Calculated properties

an Al vacancy near the interface of pseudomorphic Al0.25Ga0.75N on GaN(0001), 3.5 Å into the Al0.25Ga0.75N from interface 2, the N face, (000-1), of GaN against Al0.25Ga0.75N, at a site bonded to 4 N; HISS (remark: one site in one model; a metastable level in HSE06; the defect moves or rebonds away from this site; a broken-symmetry spin state; the same calculation in HSE06 missed its lab check); (+2/+1) charge transition level above the VBM of GaN: 0.33 eV
near-interface N vacancy in Al2O3/GaN(0001), depth 0.9 Å in the GaN, N-polar (000-1) face against Al2O3, interface 2; HSE06 (remark: one site in one model; a metastable level; this method missed its lab check); (+2/+1) charge transition level above the VBM of GaN: 0.33 eV
gallium dangling bond back-bonded to three N atoms with an Br atom added, near the interface of Si3N4 on the polar faces of GaN, depth 0.6 Å in the GaN, Ga-polar (0001) face against Si3N4, interface 1; TASK (remark: one site in one model; a metastable level in HSE06; the glass itself may hold the carrier; a lower structure may be missing; the passivant also bonds to other atoms; the carrier is trapped on other atoms nearby; the same calculation in HSE06 missed its lab check); (+1/0) charge transition level above the VBM of GaN: 0.20 eV
near-interface O vacancy in HfO2/GaN(0001), HfO2/GaN interface #2 (N-polar, (000-1)), 1.9 Å on the amorphous HfO2 side, bonded to 2 Hf; TASK (remark: one site in one model; a metastable level in HSE06; the same calculation in HSE06 missed its lab check); (0/-1) charge transition level above the VBM of GaN: 3.11 eV